Calculations on AuSn2Bi [Cmcm] with r2SCAN+rVV10 yield a states at Fermi level with spin-orbit coupling of 0.35 per eV per atom. Calculations on rhombohedral CSe3Te3Y8 [R-3m, no. 166] with r2SCAN+rVV10 yield a unscreened plasma energy of free electrons of 2.50 eV, a least unscreened plasma energy over polarisations of 1.93 eV, a lowest plasmon of 15.77 eV, a plasmonic quality −ε1/ε2 at 633 nm of 0.10, a sunlight absorbed by an opaque piece of 55 % and a daylight through a 10 nm film of 52 %. With r2SCAN, we obtain for monoclinic Au5Li6Zn [C2/m, no. 12] a states at Fermi level with spin-orbit coupling of 0.24 per eV per atom. Calculations on tetragonal CdO4V2 [I41/a, no. 88] with r2SCAN+U yield a Neel temperature of 15 K, a mean field temperature of 41 K, a Curie Weiss temperature of 26 K, a magnon bandwidth of 26 meV and a fastest magnon speed of 1.5 km/s. As measured, CdO4V2 (spinel) has a Néel temperature of 35 K (collinear order). As measured, CdO4V2 (spinel, Fd-3m) has a Curie-Weiss temperature of -400 K. With r2SCAN+rVV10, we obtain for monoclinic AgGdRaS3 [C2/m, no. 12] a largest spin moment within a sphere of 6.96 μB. With r2SCAN, we obtain for BeSe [P63/mmc] an electrons per atom (filled shells, Se 4p) of 4.3 and a band centre from the valence band top (filled shells, Se 4p) of -3.48 eV. With r2SCAN shifted to the HSE06 gap, we obtain for monoclinic O5PaRbV [C2/c, no. 15] a refractive index at 589 nm (at 9° from c) of 2.05, a refractive index at 589 nm (nearly perpendicular to the bc plane) of 2.32 and a refractive index at 589 nm (along b) of 2.40. Calculations on Ag5Ga3 [Pmm2] with r2SCAN yield a states at the Fermi level of 0.26 per eV per atom. Calculations on LaRh2Si2N [I4/mmm] with r2SCAN yield a formation energy of -1.26 eV per atom. With r2SCAN, we obtain for tetragonal BaIrMg2Zn [P4/mmm, no. 123] a mean Bader charge (Ba) of 1.15 e, a mean Bader charge (Mg) of 1.27 e, a mean Bader charge (Ir) of -3.57 e and a mean Bader charge (Zn) of -0.12 e. With r2SCAN, we obtain for monoclinic O2S2Sc3 [C2/m, no. 12] a resistivity times mean free path along worst axis of 56.3 ×10⁻¹⁶ Ω m². Calculations on monoclinic Al2Y2Zn [C2/m, no. 12] with r2SCAN yield a magnetisation of 0.059 T and a spin polarisation at Fermi level of 31 %.